First-principles data

ScGaAlInO6 [R3, #146]
functional: r²SCAN
mean atomic volume: 11 Å3/atom

ordered Sc0.5In0.5N [C2/m, #12]
functional: PET-MAD-S 1.6 (machine-learned potential)
remark: without LO-TO splitting
highest Γ-point phonon frequency: 611 cm^-1

(010) Pd4Ni2Si3 surface [Amm2, #38], 15.9 Å film
functional: GGA-PBEsol
density of states within about 0.2 eV of the Fermi energy: 0.276 states/eV per atom

wolframite-type MgWO4 [P2/c]
functional: GGA-PBEsol
closest atom–atom distance: 1.804 Å

(0001) corundum-type indium(III) oxide surface [R-3c, #167], 9.7 Å film
functional: GGA-PBEsol
⟨dNN⟩: 2.075 Å
film thickness (nucleus to nucleus): 7.354 Å
closest atom–atom distance: 1.985 Å

(110) zinc-blende TlBi surface, 9.9 Å film
functional: GGA-PBE
⟨dNN⟩: 3.011 Å
film thickness (nucleus to nucleus): 8.097 Å
closest atom–atom distance: 3.007 Å

InBP2 [P-4m2, #115]
functional: MACE-MPA-0 (machine-learned potential)
mean atomic volume: 18 Å3/atom

WPt3 [I4/mmm, #139]
functional: r²SCAN
formation energy from the elements: -0.2 eV/atom

In6P3As2Sb [P1, #1], neutral P-on-As antisite (site 2 of 2), 24-atom cell, from the pure elements
functional: PET-OMat-S (machine-learned potential)
defect formation energy: 0.1 eV

GeC, sheet
functional: HSE06+D3(BJ)
calculated largest energy gap near the Fermi level: 2.787 eV
calculated energy gap between occupied and unoccupied states: 2.787 eV

(100) Pt2Mo-type VNi2 surface [Immm, #71], 5.0 Å film
functional: r²SCAN
density of states within about 0.2 eV of the Fermi energy: 1.309 states/eV per atom

PtIn2, (111) film, about 15 Å thick, with Sn for the outermost In
functional: GGA-PBEsol
density of states within about 0.2 eV of the Fermi energy: 0.456 states/eV per atom

akimotoite (MgSiO3) [R-3], (10-11) surface, 7.8 Å film
functional: LDA
surface energy σ: 2.0 J m⁻²

(11-20) CaBe2As2 surface [P-3m1, #164], 11.4 Å film
functional: PET-OMat-S+D3(BJ) (machine-learned potential)
surface energy σ: 1.0 J m⁻²

(110) ordered InTe0.5S0.5 surface [Pmn2_1, #31], 7.8 Å film
functional: GGA-PBE
electron affinity χ: 4.6 eV

(11-20) ZnCd2Se2Te surface [P3m1, #156], 6.6 Å film
functional: HSE06@PBE
electron affinity χ: 3.8 eV

Sb [C2/m], Ge substituting for Sb, under +0.75% of biaxial strain in the (11-20) plane, 6.25% Ge
functional: GGA-PBE
remark: doubtful
density of states within about 0.4 eV of the Fermi energy: 0.255 states/eV per atom

(100) ordered Sn0.5Ge0.5O2 surface [P-42_1m, #113], 4.7 Å film
functional: PBE+D3(BJ)
electron affinity χ: 5.9 eV

Zr3Si3N8 [R3, #146], substitutional Ge on the N site (next to 3 Zr), 1 in 16
functional: GGA-PBE
net magnetic moment of the simulation cell (spin only): 0.989 μ_B
largest on-site spin moment: 0.116 μ_B

Y3Ga2InN6 [Cm]
functional: GGA-PBEsol
formation energy from the elements: -0.9 eV/atom

ordered GeSb2Se1.5Te2.5 [Cm, #8], sheet, 1 layer
functional: rev-vdW-DF2
formation energy from the elements: -0.1 eV/atom

(10-10) lanthanum yttrium oxide surface [R32, #155], 6.9 Å film
functional: r²SCAN+D3(BJ)-ATM
remark: doubtful: it includes the strain energy of another functional's geometry
surface energy σ: 1.1 J m⁻²

CrFeB8 [P2/m]
functional: GGA-PBE
remark: doubtful
density of states within about 0.2 eV of the Fermi energy: 0.188 states/eV per atom

(10-10) 2H-germanium surface, 13.9 Å film, hydrogen-capped
functional: LDA
E_vac − E_VBM: 3.8 eV

MoSeTe [P3m1, #156], sheet, 1 layer
functional: LDA
remark: doubtful: it includes the strain energy of another functional's geometry
formation energy from the elements: -0.4 eV/atom

(0001) potassium phosphide surface [P6_3/mmc, #194], 10.1 Å film
functional: PET-OMat-S (machine-learned potential)
surface energy σ: 0.2 J m⁻²

LiYHfZr [P3m1, #156], substitutional Ta on the Hf site, 25% Ta
functional: GGA-PBEsol
density of states within about 0.4 eV of the Fermi energy: 1.055 states/eV per atom

(100) TiMoN surface [Imma, #74], 8.3 Å film
functional: GGA-PBEsol
density of states within about 0.2 eV of the Fermi energy: 0.680 states/eV per atom

LaYSi [I4/mmm], (100) surface, 6.7 Å film
functional: optB88-vdW
density of states within about 0.2 eV of the Fermi energy: 1.410 states/eV per atom

ordered CdSe0.5Te0.5 [Pmn2_1, #31]
functional: PBEsol+D3(BJ)
mean atomic volume: 31 Å3/atom

GaAl2PAs2 [Imm2], (010) surface, 6.0 Å film
functional: PBE+SOC
electron affinity χ: 4.9 eV

(100) ordered Sc0.75In0.25N surface [I4/mmm, #139], 4.5 Å film
functional: GGA-PBEsol
calculated smallest direct gap: 1.377 eV